Simulation summary

[r2SCAN and r2SCAN+rVV10] AsBa4OSb (space group I4mm, No. 107): refractive indices for light polarised (across c) = 2.794, refractive indices for light polarised (along c) = 2.744
[r2SCAN and r2SCAN+rVV10] Bi2OSe2 (space group Cmc2_1, No. 36): refractive indices for light polarised (along a) = 3.736, refractive indices for light polarised (along b) = 3.479, refractive indices for light polarised (along c) = 3.261
[r²SCAN] calcium lanthanum aluminum oxide CaLaAl3O7 (space group Cmm2, No. 35): refractive indices for light polarised (along a) = 1.753, refractive indices for light polarised (along b) = 1.791, refractive indices for light polarised (along c) = 1.767
[r2SCAN and r2SCAN+rVV10] ordered CdTe0.75S0.25 (space group Pmm2, No. 25): refractive indices for light polarised (along a) = 2.676, refractive indices for light polarised (along b) = 2.681, refractive indices for light polarised (along c) = 2.662
[r²SCAN] ordered YAgTe1.5S0.5 (space group Cm, No. 8): refractive indices for light polarised (along z) = 3.004, refractive indices for light polarised (along a) = 3.081, refractive indices for light polarised (along b) = 3.118
[r²SCAN] tetragonal Ag2HgI4: refractive indices for light polarised (across c) = 2.290, refractive indices for light polarised (along c) = 2.284
[r2SCAN and r2SCAN+rVV10] barium strontium magnesium arsenide BaSrMgAs2 (space group Cmc2_1, No. 36): refractive indices for light polarised (along a) = 2.833, refractive indices for light polarised (along b) = 2.755, refractive indices for light polarised (along c) = 2.820
[r²SCAN] Y11Nb3O24 (space group P1): refractive indices for light polarised (at θ = 45° from z and φ = 49° from x) = 2.028, refractive indices for light polarised (at θ = 70° from z and φ = −63° from x) = 2.083, refractive indices for light polarised (at θ = 52° from z and φ = −170° from x) = 2.089